transition-state theory on HSE06-D3(BJ)//r2SCAN+rVV10 gives the reaction CH3* + H* → CH4(g) (recombinative desorption) at two top atoms that face each other across a trough (Si-CH3 and Ge-H) on (110)-oriented Si with an otherwise H-saturated surface (periodic cell with a 1.25 nm² cross section) (remark: r2SCAN+rVV10 missed its lab check on barriers) a log10 of the rate constant of crossing the barrier in s⁻¹ (from the start of the path, 400 °C) of -6.5, a log10 of the rate constant of crossing the barrier in s⁻¹ (from the start of the path, 600 °C) of -2.0, a log10 of the rate constant of crossing the barrier in s⁻¹ (from the start of the path, 800 °C) of 0.8 and a log10 of the rate constant of crossing the barrier in s⁻¹ (from the start of the path, 1000 °C) of 2.8.

DFT-r2SCAN gives a Ga atom (bonded to 4 O; 3.99 Å from the defect) at an O vacancy (charge +2; the missing O was bonded to 2 Ga and 1 Zn; nearest metals Ga at 2.1 Å, Ga at 2.4 Å, Ga at 2.8 Å, Ga at 3.0 Å and Zn at 3.2 Å) in amorphous In-Ga-Zn oxide (In:Ga:Zn = 1:4:1) (remark: such values missed their lab check; a learned potential made the glass) a quadrupole coupling C_Q of ⁷¹Ga of -17.0 MHz and a field-gradient asymmetry η of 0.84.

DFT-HSE06 predicts that polar orthorhombic (Pca21) HfO2 with Se on 3.12% of the anion sites (stress-free, Hf32O62Se2 cell) (remark: not checked against measurements) has a mean optical permittivity of 4.67.

rev-vdW-DF2 predicts that Al(CH3)2Cl adsorbed on the mixed aluminum/cobalt-terminated (110) face of CoAl already covered with 3.3 CH2CHCH2 species per square nanometer (simulation cell of 0.91 nm² in the surface plane) (remark: this method missed its lab check on clean surfaces; an adsorbed state may be short-lived; it may split as it lands) has a change in adsorption energy from the clean surface (positive if weaker) of 0.08 eV.

DFT-HSE06 gives the Ga-Li pair (Ga_Mg–Li_Mg) in MgO (charge -1, spin 1/2, about C2v symmetry, nucleus: Li with 6 O at 2.10 to 2.21 Å, part of the defect, 2.9 Å from the atom with the most spin) (remark: this charge is never the stable one) an isotropic ⁷Li hyperfine coupling a of 0.85 MHz, an axial ⁷Li hyperfine coupling b (A∥ = a + 2b) of 0.54 MHz, a quadrupole coupling eQVzz/h of ⁷Li of -0.04 MHz and a net spin on the atom (in its Voronoi cell) of 0.001 electrons.

DFT-r2SCAN predicts that polar Pca2₁ Hf0.5Zr0.5O2 with cation-site fractions of 12.5% La and 6.25% Mo (stress-free, one Hf13Zr13La4Mo2O64 SQS, monodomain, 1 = long axis, 3 = polarization direction with fluorite as the nonpolar reference) (remark: not checked against measurements; uncertain, as one strain is very soft) has a piezoelectric constant d33 of -3.8 pm/V, a piezoelectric constant d31 of -14.1 pm/V, a piezoelectric constant d32 of 1.1 pm/V, a piezoelectric constant d15 of -7.7 pm/V and a piezoelectric constant d24 of 8.2 pm/V.

DFT-HSE06 gives Ni incorporated on the Al sublattice (Ni_Al) in AlN (charge -2, spin 1/2, about Cs symmetry, nucleus: N with 3 Al at 1.81 to 1.83 Å and 1 Ni at 2.07 Å, 2.07 Å from the atom with the most spin, mean of 2 alike) (remark: the sign means little, as η is near 1) a quadrupole coupling eQVzz/h of ¹⁴N of 0.42 MHz and a field-gradient asymmetry η of 0.91.

r2SCAN with half a core hole gives an O atom (neighbours Zn at 1.88 Å (which has 3 O), Zn at 2.00 Å (4 O), Zn at 2.03 Å (4 O), Zn at 2.06 Å (5 O)) in amorphous InGaZnO4 of low density (5.24 g/cm³) (defect-free, quenched sample 5, 1 eV broadening, energy scale calibrated to ZnO's measured peak) (remark: not checked against measurements; a learned potential made the glass) a peak cross-section of the O K-edge absorption (1st of 4 peaks) of 0.92 Mb, a peak cross-section of the O K-edge absorption (2nd of 4 peaks) of 0.91 Mb, a peak cross-section of the O K-edge absorption (3rd of 4 peaks) of 1.02 Mb and a peak cross-section of the O K-edge absorption (4th of 4 peaks) of 0.55 Mb.